Calculated properties

[r2SCAN] am-InGaZnO4, O atom (bonded to 3 Ga; 3.28 Å from the defect) at interstitial H (charge -1; as a hydroxyl; nearest metals In at 2.6 Å, Zn at 2.6 Å, Ga at 2.7 Å, Ga at 2.8 Å and In at 3.0 Å) (remark: such values missed their lab check; a learned potential made the glass; metals trap two of the electrons, and in HSE06 such forms are almost never as stable as charge +1; includes a lasting rearrangement of the glass): ¹⁷O QCC (C_Q) = 4.24 MHz, EFG asymmetry parameter η = 0.46
[LAK on r²SCAN geometries] amorphous In-Zn oxide (In:Zn = 5:1), O atom (bonded to 3 In and 1 Zn; to 3 In without the defect; 2.42 Å from the defect) at an O vacancy (charge +2; the missing O was bonded to 2 In and 1 Zn; nearest metals In at 1.9 Å, Zn at 2.0 Å, In at 2.2 Å, In at 3.0 Å and In at 3.2 Å) (remark: such values missed their lab check; a learned potential made the glass; the structure isn't a minimum in HSE06): ¹⁷O QCC (C_Q) = -2.31 MHz
[LAK on r²SCAN geometries] a-InGaZnO (In:Ga:Zn = 1:1:2), O atom (bonded to 1 In and 2 Zn; 3.50 Å from the defect) at an O vacancy (charge 0; the missing O was bonded to 1 In and 3 Zn; nearest metals In at 1.6 Å, Zn at 1.8 Å, Zn at 2.3 Å, Zn at 2.4 Å and Ga at 3.6 Å) (remark: such values missed their lab check; a learned potential made the glass): ¹⁷O QCC (C_Q) = 3.92 MHz
[r2SCAN] a-InGaZnO (In:Ga:Zn = 3:1:2), O atom (bonded to 2 In and 2 Zn; 3.55 Å from the defect) at interstitial H (charge -1; as H on metal; nearest metals Ga at 1.7 Å, In at 1.9 Å, Zn at 2.2 Å, Ga at 3.0 Å and In at 3.4 Å) (remark: such values missed their lab check; a learned potential made the glass; the structure isn't a minimum in HSE06; usually not the lowest form at this charge): ¹⁷O QCC (C_Q) = -1.06 MHz, EFG asymmetry parameter η = 0.59
[LAK on r²SCAN geometries] a-In-Ga-O (cation ratio In:Ga = 3:1), O atom (bonded to 2 In and 2 Ga; 2.63 Å from the defect) at interstitial H (charge -1; as H on metal; nearest metals In at 1.8 Å, In at 1.9 Å, Ga at 2.8 Å, Ga at 3.2 Å and In at 3.5 Å) (remark: such values missed their lab check; a learned potential made the glass; usually not the lowest form at this charge): ¹⁷O QCC (C_Q) = 2.80 MHz
[HSE06 on r²SCAN geometries] a-In-Ga-O (cation ratio In:Ga = 1:2), O atom (bonded to 3 Ga; 2.59 Å from the defect) at interstitial H (charge -1; as H on metal; nearest metals In at 1.8 Å, Ga at 2.1 Å, Ga at 3.1 Å, Ga at 3.4 Å and Ga at 3.7 Å) (remark: such values missed their lab check; a learned potential made the glass; usually not the lowest form at this charge): ¹⁷O QCC (C_Q) = 5.34 MHz
[LAK on r²SCAN geometries] amorphous In-Ga oxide (In:Ga = 1:1), O atom (bonded to 1 In and 2 Ga; 2.62 Å from the defect) at interstitial H (charge -1; as a hydroxyl; nearest metals Ga at 2.5 Å, Ga at 2.5 Å, Ga at 2.5 Å, In at 2.5 Å and Ga at 3.1 Å) (remark: such values missed their lab check; a learned potential made the glass; metals trap two of the electrons, and in HSE06 such forms are almost never as stable as charge +1; includes a lasting rearrangement of the glass): ¹⁷O QCC (C_Q) = 2.97 MHz
[LAK on r²SCAN geometries] a-InGaZnO (In:Ga:Zn = 5:1:6), O atom (bonded to 1 In, 1 Ga and 1 Zn; 3.81 Å from the defect) at an O vacancy holding one H (charge -1; as H on metal; the missing O was bonded to 1 In, 1 Ga and 1 Zn; nearest metals Ga at 1.6 Å, In at 2.2 Å, Zn at 2.9 Å, In at 3.3 Å and In at 3.5 Å) (remark: such values missed their lab check; a learned potential made the glass; it may ionize in a larger cell; metals trap two of the electrons, and in HSE06 such forms are almost never as stable as charge +1): ¹⁷O QCC (C_Q) = -4.33 MHz
[HSE06 on r²SCAN geometries] am-Ga2O3, O atom (bonded to 3 Ga at 1.86 to 1.95 Å) (the 3rd highest in coupling of 3 such), defect-free, quenched sample 1 (remark: such values missed their lab check; a learned potential made the glass): ¹⁷O QCC (C_Q) = 5.17 MHz
[r2SCAN] a-InGaZnO (In:Ga:Zn = 1:4:1), O atom (bonded to 2 In and 2 Ga; 3.42 Å from the defect) at an O vacancy (charge +2; the missing O was bonded to 1 In and 2 Ga; nearest metals In at 2.2 Å, Ga at 2.7 Å, Ga at 2.8 Å, In at 3.3 Å and Ga at 3.5 Å) (remark: such values missed their lab check; a learned potential made the glass): ¹⁷O QCC (C_Q) = 1.57 MHz, EFG asymmetry parameter η = 0.83
[r2SCAN] a-In-Zn-O (cation ratio In:Zn = 1:5), O atom (bonded to 3 In and 1 Zn; 2.77 Å from the defect) at an O vacancy (charge +2; the missing O was bonded to 3 In and 2 Zn; nearest metals In at 2.5 Å, In at 2.5 Å, Zn at 2.5 Å, In at 2.6 Å and Zn at 2.7 Å) (remark: such values missed their lab check; a learned potential made the glass): ¹⁷O QCC (C_Q) = 4.60 MHz, EFG asymmetry parameter η = 0.10
[r²SCAN with semicore states] a-InGaZnO (In:Ga:Zn = 4:2:3), O atom (bonded to 2 In and 1 Ga at 1.81 to 2.12 Å), defect-free, quenched sample 5 (remark: such values missed their lab check; a learned potential made the glass): ¹⁷O QCC (C_Q) = 4.70 MHz
[r2SCAN] amorphous In-Ga-Zn oxide (In:Ga:Zn = 1:3:6), O atom (bonded to 2 In, 1 Ga and 1 Zn; 3.44 Å from the defect) at an O vacancy (charge 0; the missing O was bonded to 1 In, 1 Ga and 1 Zn; nearest metals Ga at 1.7 Å, In at 1.8 Å, Zn at 2.5 Å, Zn at 3.3 Å and Zn at 3.5 Å) (remark: such values missed their lab check; a learned potential made the glass): ¹⁷O QCC (C_Q) = 5.73 MHz, EFG asymmetry parameter η = 0.16
[HSE06 on r²SCAN geometries] a-Ga-Zn-O (cation ratio Ga:Zn = 2:1), O atom (bonded to 3 Ga at 1.83 to 2.04 Å), defect-free, quenched sample 1 (remark: such values missed their lab check; a learned potential made the glass): ¹⁷O QCC (C_Q) = 5.77 MHz
[r2SCAN] a-InGaZnO (In:Ga:Zn = 2:3:1), O atom (bonded to 2 In and 1 Ga at 1.83 to 2.24 Å), defect-free, quenched sample 1 (remark: such values missed their lab check; a learned potential made the glass): ¹⁷O QCC (C_Q) = 4.51 MHz, EFG asymmetry parameter η = 0.60
[r2SCAN] a-InGaZnO (In:Ga:Zn = 1:3:2), O atom (bonded to 2 Ga and 1 Zn; 3.31 Å from the defect) at interstitial H (charge +1; as a hydroxyl; nearest metals Zn at 2.4 Å, Zn at 2.5 Å, In at 2.6 Å, Ga at 2.6 Å and In at 2.7 Å) (remark: such values missed their lab check; a learned potential made the glass): ¹⁷O QCC (C_Q) = 5.82 MHz, EFG asymmetry parameter η = 0.32
[HSE06 on r²SCAN geometries] a-InGaZnO (In:Ga:Zn = 2:2:1), O atom (bonded to 2 In and 1 Ga; 3.82 Å from the defect) at interstitial H (charge -1; as a hydroxyl; nearest metals Ga at 2.7 Å, In at 2.7 Å, In at 2.8 Å, In at 2.9 Å and In at 3.1 Å) (remark: such values missed their lab check; a learned potential made the glass; metals trap two of the electrons, and in HSE06 such forms are almost never as stable as charge +1): ¹⁷O QCC (C_Q) = 3.76 MHz
[LAK on r²SCAN geometries] a-InGaZnO (In:Ga:Zn = 5:1:3), O atom (bonded to 3 In and 1 Zn at 1.95 to 2.29 Å), defect-free, quenched sample 4 (remark: such values missed their lab check; a learned potential made the glass): ¹⁷O QCC (C_Q) = 1.34 MHz
[r²SCAN with semicore states] amorphous In-Ga-Zn oxide (In:Ga:Zn = 2:1:1), O atom (bonded to 2 In and 1 Ga at 1.92 to 2.11 Å), defect-free, quenched sample 4 (remark: such values missed their lab check; a learned potential made the glass): ¹⁷O QCC (C_Q) = 4.63 MHz
[HSE06 on r²SCAN geometries] a-In-Zn-O (cation ratio In:Zn = 1:1), O atom (bonded to 1 In and 3 Zn; 3.24 Å from the defect) at interstitial H (charge -1; as a hydroxyl; nearest metals In at 2.7 Å, In at 2.7 Å, In at 2.9 Å, In at 3.1 Å and Zn at 3.1 Å) (remark: such values missed their lab check; a learned potential made the glass; it may ionize in a larger cell; metals trap two of the electrons, and in HSE06 such forms are almost never as stable as charge +1; includes a lasting rearrangement of the glass): ¹⁷O QCC (C_Q) = 1.71 MHz
[r2SCAN] a-InGaZnO (In:Ga:Zn = 2:1:2), O atom (bonded to 1 In and 3 Zn; 3.13 Å from the defect) at an O vacancy holding two H (charge +2; as one H on metal and a hydroxyl; the missing O was bonded to 1 In, 1 Ga and 2 Zn; nearest metals Zn at 1.8 Å, Zn at 2.0 Å, Ga at 2.2 Å, In at 2.9 Å and Zn at 3.3 Å) (remark: such values missed their lab check; a learned potential made the glass): ¹⁷O QCC (C_Q) = -1.33 MHz, EFG asymmetry parameter η = 0.81
[LAK on r²SCAN geometries] a-InGaZnO (In:Ga:Zn = 10:1:1), O atom (bonded to 3 In and 1 Zn; 3.01 Å from the defect) at an O vacancy (charge 0; the missing O was bonded to 3 In; nearest metals In at 1.5 Å, In at 1.9 Å, In at 2.6 Å, In at 3.0 Å and In at 3.5 Å) (remark: such values missed their lab check; a learned potential made the glass): ¹⁷O QCC (C_Q) = -1.86 MHz
[LAK on r²SCAN geometries] a-InGaZnO (In:Ga:Zn = 2:1:3), O atom (bonded to 1 In, 1 Ga and 2 Zn; 2.82 Å from the defect) at interstitial H (charge +1; as a hydroxyl; nearest metals Zn at 2.5 Å, Zn at 2.5 Å, In at 2.7 Å, Zn at 2.7 Å and In at 3.0 Å) (remark: such values missed their lab check; a learned potential made the glass; the sign means little, as η is near 1): ¹⁷O QCC (C_Q) = -3.39 MHz
[LAK on r²SCAN geometries] a-InGaZnO (In:Ga:Zn = 3:1:1), O atom (bonded to 3 In; 3.08 Å from the defect) at an O vacancy (charge +2; the missing O was bonded to 3 In; nearest metals In at 2.1 Å, In at 2.2 Å, In at 2.3 Å, In at 3.2 Å and In at 3.3 Å) (remark: such values missed their lab check; a learned potential made the glass): ¹⁷O QCC (C_Q) = 5.77 MHz
[HSE06 on r²SCAN geometries] a-Ga-Zn-O (cation ratio Ga:Zn = 1:1), O atom (bonded to 2 Ga and 1 Zn; 3.92 Å from the defect) at interstitial H (charge -1; as a hydroxyl; nearest metals Zn at 2.3 Å, Ga at 2.3 Å, Ga at 2.5 Å, Ga at 3.2 Å and Zn at 3.3 Å) (remark: such values missed their lab check; a learned potential made the glass; it may ionize in a larger cell; metals trap two of the electrons, and in HSE06 such forms are almost never as stable as charge +1; includes a lasting rearrangement of the glass; the sign means little, as η is near 1): ¹⁷O QCC (C_Q) = -5.05 MHz
[HSE06 on r²SCAN geometries] a-In-Ga-O (cation ratio In:Ga = 1:5), O atom (bonded to 1 In and 2 Ga at 1.85 to 2.10 Å), defect-free, quenched sample 2 (remark: such values missed their lab check; a learned potential made the glass): ¹⁷O QCC (C_Q) = 4.93 MHz
[HSE06 on r²SCAN geometries] a-InGaZnO (In:Ga:Zn = 4:1:1), O atom (bonded to 3 In and 1 Zn; 3.04 Å from the defect) at interstitial H (charge +1; as a hydroxyl; nearest metals Zn at 2.3 Å, In at 2.6 Å, Ga at 2.7 Å, In at 2.7 Å and In at 2.9 Å) (remark: such values missed their lab check; a learned potential made the glass; includes a lasting rearrangement of the glass): ¹⁷O QCC (C_Q) = -1.97 MHz
[LAK on r²SCAN geometries] a-Ga-Zn-O (cation ratio Ga:Zn = 1:5), O atom (bonded to 4 Zn; 3.70 Å from the defect) (the lower in coupling of 2 such) at interstitial H (charge -1; as a hydroxyl; nearest metals Zn at 2.3 Å, Zn at 2.4 Å, Ga at 2.5 Å, Zn at 2.5 Å and Zn at 2.6 Å) (remark: such values missed their lab check; a learned potential made the glass; it may ionize in a larger cell; metals trap two of the electrons, and in HSE06 such forms are almost never as stable as charge +1; includes a lasting rearrangement of the glass): ¹⁷O QCC (C_Q) = -2.19 MHz
[LAK on r²SCAN geometries] am-In2O3, O atom (neighbours In at 2.10 Å (which has 5 O), In at 2.10 Å (5 O), In at 2.10 Å (5 O); 3.16 Å from the defect) at an O vacancy (charge +2; the missing O was bonded to 3 In; nearest metals In at 2.1 Å, In at 2.1 Å, In at 2.3 Å, In at 3.5 Å and In at 3.6 Å) (remark: such values missed their lab check; a learned potential made the glass; includes a lasting rearrangement of the glass): ¹⁷O QCC (C_Q) = 5.74 MHz, EFG asymmetry parameter η = 0.27
[LAK on r²SCAN geometries] a-Ga-Zn-O (cation ratio Ga:Zn = 5:1), O atom (bonded to 2 Ga and 1 Zn; 2.71 Å from the defect) at interstitial H (charge -1; as H on metal; nearest metals Ga at 1.5 Å, Ga at 1.8 Å, Ga at 3.0 Å, Ga at 3.1 Å and Ga at 3.2 Å) (remark: such values missed their lab check; a learned potential made the glass; usually not the lowest form at this charge): ¹⁷O QCC (C_Q) = 4.63 MHz
[LAK on r²SCAN geometries] a-InGaZnO (In:Ga:Zn = 1:2:1), O atom (bonded to 1 In, 2 Ga and 1 Zn; 3.04 Å from the defect) at interstitial H (charge +1; as a hydroxyl; nearest metals Ga at 2.4 Å, Ga at 2.4 Å, Zn at 2.4 Å, Ga at 2.7 Å and Zn at 2.9 Å) (remark: such values missed their lab check; a learned potential made the glass): ¹⁷O QCC (C_Q) = -1.64 MHz